DFT results

We ran rev-vdW-DF2//r2SCAN+rVV10 on the reaction O-H* + Hf(OiPr)4 → O-Hf(OiPr)3* + iPrOH (Hf(OiPr)4 = tetraisopropoxohafnium) at a full inhibitor layer of bis(dimethylamino)dimethylsilane (bound by SiMe2(NMe2)2 + H* → SiC4H12N* + C2H7N; 1.7 per nm²) on a-HfO2 (6.7 OH/nm²) (1.19 nm² cell) (remark: not checked against measurements; a surface atom is drawn up, over an unknown barrier; one patch of a glass that a learned potential made; the top may be a constrained point on the way into the layer) and found that its transition-state energy (relative to the separated reactants) is 0.46 eV and its shift of the transition-state energy by the inhibitor (inhibited less uninhibited surface, each at its best site) is 2.59 eV.

When tricarbonyl(trimethylenemethane)ruthenium adsorbed on a full inhibitor layer of (dimethylamino)trimethylsilane (bound by SiMe3(NMe2) → SiC5H14N* + ½ H2; 2.0 per nm²), less one molecule per cell, on bare Cu(100) slab (1.01 nm² cell) is calculated with rev-vdW-DF2//r2SCAN+rVV10 (remark: not checked against measurements), the molecular adsorption energy (negative if bound) is -0.79 eV.

When the reaction Ru(cymene)(chd) → Ru(chd)* + cymene* (Ru(cymene)(chd) = (1,3-cyclohexadiene)(p-cymene)ruthenium) at a full inhibitor layer of acetic acid (bound by AcOH → C2H3O2* + ½ H2; 5.6 per nm²) on bare TiN(100) (1.78 nm² cell) is calculated with optB88-vdW//r2SCAN+rVV10 (remark: not checked against measurements; a surface atom is drawn up, over an unknown barrier; from a constrained structure, not a true saddle; its electronic state is in doubt; the inhibitors move aside, over an unknown barrier), the transition-state energy (relative to the separated reactants) is 5.31 eV, the activation barrier (from the adsorbed state) is 6.15 eV and the shift of the transition-state energy by the inhibitor (inhibited less uninhibited surface, each at its best site) is 5.69 eV.

We ran transition-state theory on rev-vdW-DF2//r2SCAN+rVV10 on MoO2Cl2 adsorbed on a full inhibitor layer of butanethiol (bound by BuSH → C4H9S* + ½ H2; 6.1 per nm²) on bare W(110) slab (1.48 nm² cell) (remark: not checked against measurements; it binds more strongly between the inhibitors; rates may be too high at low temperature; the adsorbed precursor is ionized, so this holds only at about one per cell; with estimated vibrations) and found that its Arrhenius activation energy of molecular desorption (400 °C) is 0.51 eV, its log10 of the rate constant of molecular desorption in s⁻¹ (250 °C) is 11.5 and its log10 of the rate constant of molecular desorption in s⁻¹ (400 °C) is 12.6.

When MoCl5 adsorbed on a full inhibitor layer of pinacolborane (bound by HBpin + H* → BC6H12O2* + H2; 2.7 per nm²), less one molecule per cell, on a-Al2O3 (7.2 OH/nm²) (1.11 nm² cell, gas at 10 Pa) is calculated with transition-state theory on rev-vdW-DF2//r2SCAN+rVV10 (remark: not checked against measurements; one patch of a glass that a learned potential made; the slab has a lower form; with estimated vibrations), the log10 of the equilibrium fractional coverage by the intact molecule, ignoring reactions (400 °C) is -7.3.

When Co(CO)3(NO) adsorbed on a full inhibitor layer of (dimethylamino)trimethylsilane (bound by SiMe3(NMe2) + H* → SiC3H9* + C2H7N; 2.8 per nm²), less one molecule per cell, on amorphous SiO2 with 4.1 OH per nm² (1.45 nm² cell) is calculated with r2SCAN+rVV10 (remark: not checked against measurements; one patch of a glass that a learned potential made; the slab has a lower form), the molecular adsorption energy (negative if bound) is -0.61 eV.

We ran transition-state theory on optB88-vdW//r2SCAN+rVV10 on the reaction [C6H6N]* + MoCl5 → Cl* + [C6H6N]MoCl4 at a full inhibitor layer of aniline (bound by aniline + OH* → C6H6N* + H2O; 3.3 per nm²) on La2O3(0001) (hexagonal, hydroxylated, 10.0 OH/nm²) (1.20 nm² cell, gas at 10 Pa) (remark: not checked against measurements; from a constrained structure, not a true saddle; other bonds change too; the constraint may raise the top; the slab has a lower form; the surface has many forms, and lower ones may exist; with estimated vibrations) and found that its log10 of the reverse rate constant in s⁻¹ (400 °C) is -5.1.

When H2 adsorbed on amorphous WO3 with 4.1 OH per nm² (a model of tungsten's native oxide), carrying the product of O-H* + Mo(NMe2)4 → O-Mo(NMe2)3* + HNMe2 (1.46 nm² cell, gas at 10 Pa) is calculated with transition-state theory on optB88-vdW//r2SCAN+rVV10 (remark: not checked against measurements; one patch of a glass that a learned potential made; the precursor's own reaction is doubtful), the log10 of the equilibrium fractional coverage by the intact molecule, ignoring reactions (250 °C) is -7.3.

We ran HSE06-D3(BJ)//r2SCAN+rVV10 on the reaction Ru(tmm)(CO)3 → Ru(tmm)(CO)2* + CO (Ru(tmm)(CO)3 = tricarbonyl(trimethylenemethane)ruthenium) at a full inhibitor layer of ethanol (bound by EtOH + OH* → C2H5O* + H2O; 3.4 per nm²) on amorphous MoO3 with 4.1 OH/nm² (model of the native oxide on Mo) (1.46 nm² cell) (remark: not checked against measurements; from a constrained structure, not a true saddle; one patch of a glass that a learned potential made) and found that its transition-state energy (relative to the separated reactants) is 1.23 eV, its activation barrier (from the adsorbed state) is 1.99 eV and its shift of the transition-state energy by the inhibitor (inhibited less uninhibited surface, each at its best site) is 0.20 eV.

We ran transition-state theory on r2SCAN+rVV10 on the reaction Ru(EtCp)2 → Ru(EtCp)* + EtCp* (opening one of the surface's Si-N bonds; Ru(EtCp)2 = bis(ethylcyclopentadienyl)ruthenium) on amorphous Si3N4 functionalized with fluorine at 4.3 atoms/nm² and NH at 4.3 groups/nm² (1.16 nm² cell, gas at 10 Pa) (remark: this method missed its lab check on sticking probabilities; crowded by its periodic images; its edge-sharing tetrahedra may be unusually reactive; one patch of a glass that a learned potential made; the product can fall back, so it assumes a further step that takes 1 s; the slab has a lower form; with estimated vibrations) and found that its log10 of the net rate per site in s⁻¹, ignoring competing reactions (150 °C) is -35.3, its log10 of the net rate per site in s⁻¹, ignoring competing reactions (250 °C) is -31.1, its log10 of the net rate per site in s⁻¹, ignoring competing reactions (350 °C) is -28.3 and its log10 of the net rate per site in s⁻¹, ignoring competing reactions (450 °C) is -26.3.

We ran transition-state theory on optB88-vdW//r2SCAN+rVV10 on bis(N,N'-diisopropylacetamidinato)cobalt adsorbed on bare Ru(0001) slab (1.57 nm² cell) (remark: not checked against measurements; the adsorbed molecule has a nearly broken bond) and found that its Arrhenius activation energy of molecular desorption (250 °C) is 3.92 eV, its log10 of the rate constant of molecular desorption in s⁻¹ (150 °C) is -20.6, its log10 of the rate constant of molecular desorption in s⁻¹ (250 °C) is -11.6, its log10 of the rate constant of molecular desorption in s⁻¹ (350 °C) is -5.6 and its log10 of the rate constant of molecular desorption in s⁻¹ (450 °C) is -1.3.

When the reaction Mo(PhEt)2 → Mo(PhEt)* + PhEt (Mo(PhEt)2 = bis(ethylbenzene)molybdenum) on AlN(0001) with three NH2 and one NH3 per four surface Al atoms (1.00 nm² cell) is calculated with r2SCAN+rVV10 (remark: this method missed its lab check on barriers; a higher saddle may lie on the way; a lower path may exist; a structure isn't fully relaxed; an unconfirmed saddle; the polar slab has an unscreened field), the transition-state energy (relative to the separated reactants) is 1.11 eV.